Simulation summary

compound, space group, system, functional, result, expt.
Ni₂Ge (nickel germanide), P6₃/mmc, -, optB86b-vdW+SOC, N(E) within ~0.4 eV of E_F 0.572 states/eV per atom, -
tetragonal Ag₂CdI₄, I4̄2m, -, HSE, electron effective mass m* 0.28 m₀, -
PtCuAl, P-3m1, "(11-20) surface, 8.5 Å film", MACE-MPA-0 (machine-learned potential), surface formation energy 1.2 J m⁻², -
GaB₄P₅, R3m, "Al_Ga, sublattice concentration 1/4", GGA-PBEsol, substitution energy -0.2 eV, -
Cu2SiS3, Cm, -, evGW0@r2SCAN, calculated largest energy gap near the Fermi level 1.931 eV; calculated E_LUMO − E_HOMO 1.931 eV, Cu2SiS3 (phase not stated): band gap = 2.56 eV
BaCoGa4, Pmma, "Ni substituting for Co, 1 in 4", HSE, substitution energy -1.0 eV, -
CsAuF₆ (cesium gold fluoride), R3̄, "(112̄0) surface, 11.9-Å-thick slab", HISS, calculated lowest direct band-gap energy E_dir 5.481 eV, -
Hf₃ZrN₃ (hafnium zirconium nitride), R3m, -, r²SCAN, N(E) within ~0.4 eV of E_F 0.420 states/eV per atom, -